CdSn₀.₆₅Si₀.₃₅As₂ [#122], disordered solid solution
functional: r2SCAN+rVV10
mean atomic volume: 26.4 Å3/atom